Computed values

crystal & symmetry & case & method & remark & harmonic mean of the directional hole effective masses [m₀] \\
\hline
Mg2CdZn3O6 & Cm & -0.5% biaxial strain in the (001) plane & GGA-PBEsol & doubtful & 0.606 \\
trigonal Pb2ZnSeTe2 & No. 156 & - & optB88-vdW & - & 0.553 \\
orthorhombic CaSrTi2O6 & No. 25 & -1.5% (001) biaxial strain & GGA-PBE & doubtful & 1.409 \\
Ge2SiN4 & Cc & +1.12% shear strain between [010] and [001] & optB88-vdW & doubtful & 1.340 \\